DFT results

a-InGaZnO4 model prepared by cooling at 3 K/ps, O atom (of a hydroxyl; neighbours Ga at 1.85 Å (which has 4 O), Ga at 2.14 Å (5 O); H at 0.992 Å; 0.99 Å from the defect) at interstitial H (charge +1; as a hydroxyl; nearest metals Ga at 2.3 Å, Ga at 2.6 Å, In at 2.8 Å, In at 3.1 Å and In at 3.1 Å) by r2SCAN meta-GGA (remark: such values missed their lab check; a learned potential made the glass; the sign means little, as η is near 1) → quadrupole coupling C_Q of ¹⁷O 5.59 MHz, field-gradient asymmetry η 0.81